Crystal  Symmetry  System  measured  Method  Remark  Result
magnesium tin telluride Mg<sub>2</sub>SnTe<sub>4</sub>  I-42m, no. 121  -  -  r2SCAN meta-GGA  -  harmonic mean of the directional hole effective masses 0.481 m_e; G<sub>VRH</sub> 10.59 GPa; Young's modulus (Voigt–Reuss–Hill average) 27.33 GPa; C<sub>11</sub> 30.20 GPa; C<sub>12</sub> 12.53 GPa
ordered Na<sub>0.5</sub>Li<sub>0.5</sub>VS<sub>2</sub>  P-3m1, no. 164  on the lattice of NaLiTa2S4  -  TM  -  harmonic mean of the directional hole effective masses 1.109 m_e
Al<sub>2</sub>C<sub>6</sub>Cl<sub>10</sub>N<sub>2</sub>S<sub>4</sub>  P-1, no. 2  at 1.5 GPa  -  r2SCAN+D4  -  harmonic mean of the directional hole effective masses 3.125 m_e
CsH  Pm-3m  +3% biaxial strain in the (111) plane, other dimensions held  -  vdW-DF-C09  -  harmonic mean of the directional hole effective masses 0.458 m_e; E<sub>strain</sub> 5.269 meV atom⁻¹; average in-plane stress (tensile positive) 0.994 GPa
indium gallium magnesium oxide InGaMgO<sub>4</sub>  R3m, no. 160  +1.6% biaxial strain in the (0001) plane  -  DFT-LDA  doubtful  harmonic mean of the directional hole effective masses 2.553 m_e
GeO<sub>3</sub>Ti  I4/m, no. 87  -  -  r2SCAN meta-GGA  -  harmonic mean of the directional hole effective masses 1.059 m_e
lead zinc tungstate  I4/m, no. 87  -  -  rSCAN  doubtful  harmonic mean of the directional hole effective masses 0.657 m_e
C28H24N2O4S4  P-1  at 3 GPa  -  r2SCAN+D3(BJ)  doubtful  harmonic mean of the directional hole effective masses 6.702 m_e
ordered AgAlSe<sub>0.5</sub>S<sub>1.5</sub>  C2, no. 5  -  -  PBEsol+D3  -  harmonic mean of the directional hole effective masses 0.594 m_e
CaTl2Se2O8  R-3m  -  -  HSE06 hybrid DFT  doubtful: two programs disagree under PBEsol  harmonic mean of the directional hole effective masses 2.099 m_e
ordered Rb<sub>0.5</sub>K<sub>0.5</sub>PbP  P3m1, no. 156  -  -  r2SCAN meta-GGA  -  harmonic mean of the directional hole effective masses 0.488 m_e
gallium aluminum phosphide Ga<sub>2</sub>AlP<sub>3</sub>  Cm, no. 8  +1% biaxial strain in the (010) plane  -  mBJ  -  harmonic mean of the directional hole effective masses 0.395 m_e
Pb<sub>2</sub>SSnTe<sub>2</sub>  P-3m1, no. 164  -  -  DFT (PBEsol)  doubtful: the gap is so narrow that the bands may be inverted  harmonic mean of the directional hole effective masses 0.095 m_e
CsAuS2O8  P-1  -  -  DFT (PBEsol)  doubtful  harmonic mean of the directional hole effective masses 2.890 m_e
lead monosulfide  P6<sub>3</sub>mc, no. 186  -2% biaxial strain in the (0001) plane  unstrained PbS (Fm-3m): hole mass 0.1 m_e  rev-vdW-DF2  -  harmonic mean of the directional hole effective masses 0.234 m_e; E<sub>strain</sub> 3.968 meV atom⁻¹; average in-plane stress (tensile positive) -1.060 GPa
B<sub>4</sub>CCl<sub>6</sub>O  R3m, no. 160  -  -  DFT-LDA  doubtful  harmonic mean of the directional hole effective masses 4.044 m_e
SrAuTeF  P4/nmm  -  -  r2SCAN meta-GGA  -  harmonic mean of the directional hole effective masses 0.447 m_e
lanthanum gold oxide LaAuO<sub>2</sub>  P2/c, no. 13  -  -  optPBE-vdW  -  harmonic mean of the directional hole effective masses 0.533 m_e
tin platinum selenide SnPtSe<sub>4</sub>  Imma, no. 74  -  -  DFT (PBEsol)  doubtful: the gap is so narrow that the bands may be inverted  harmonic mean of the directional hole effective masses 0.481 m_e
Ag<sub>4</sub>B<sub>2</sub>GaS<sub>8</sub>Sc  C2, no. 5  -  -  r2SCAN meta-GGA  -  harmonic mean of the directional hole effective masses 1.327 m_e
C<sub>3</sub>H<sub>12</sub>AlN  R3m, no. 160  +3.6% biaxial strain in the (11-20) plane  -  DFT-LDA  doubtful  harmonic mean of the directional hole effective masses 3.272 m_e
Cd<sub>3</sub>Mg<sub>3</sub>S<sub>4</sub>Se<sub>2</sub>  P3m1, no. 156  -3% biaxial strain in the (0001) plane  -  PBEsol+D3  -  harmonic mean of the directional hole effective masses 0.451 m_e
K<sub>2</sub>SSe<sub>3</sub>SrZn<sub>2</sub>  P1, no. 1  P1 order with 44% unlike pairs  -  r2SCAN meta-GGA  -  harmonic mean of the directional hole effective masses 0.826 m_e; ΔE vs. Cm order -5.924 meV atom⁻¹
Cs<sub>2</sub>PdBi<sub>2</sub> intermetallic  Cmcm, no. 63  -  -  DFT (PBEsol)  doubtful  harmonic mean of the directional hole effective masses 1.010 m_e
As<sub>2</sub>BGa<sub>2</sub>P  Imm2, no. 44  -  -  DFT-LDA  -  harmonic mean of the directional hole effective masses 0.178 m_e
LiNbIrGa intermetallic  F-43m, no. 216  -  -  DFT (PBEsol)  -  harmonic mean of the directional hole effective masses 0.239 m_e; G<sub>VRH</sub> 88.76 GPa; Young's modulus (Voigt–Reuss–Hill average) 229.7 GPa; C<sub>11</sub> 251.7 GPa; C<sub>12</sub> 152.8 GPa
C7H5Br2NO2  P-1  at 2 GPa  -  r2SCAN+D3(BJ)-ATM  -  harmonic mean of the directional hole effective masses 2.358 m_e
BaNbO<sub>6</sub>PbSc  R3, no. 146  -  -  revTPSS  doubtful  harmonic mean of the directional hole effective masses 2.668 m_e
Br<sub>2</sub>CuFeI<sub>2</sub>  C2, no. 5  -  -  DFT (PBEsol)  -  harmonic mean of the directional hole effective masses 0.938 m_e; maximum spin magnetic moment on a single atom 3.475 Bohr magnetons
AlO<sub>6</sub>SbZn<sub>2</sub>  R3, no. 146  on the lattice of ScZn2SbO6  -  HSE06 hybrid DFT  doubtful  harmonic mean of the directional hole effective masses 3.054 m_e
Mg<sub>4</sub>PbS<sub>3</sub>Se<sub>2</sub>  Imm2, no. 44  -  -  r2SCAN meta-GGA  doubtful  harmonic mean of the directional hole effective masses 2.186 m_e
Al<sub>3</sub>AsIn<sub>3</sub>P<sub>2</sub>Sb<sub>3</sub>  P1, no. 1  -  -  DFT (PBEsol)  -  harmonic mean of the directional hole effective masses 0.114 m_e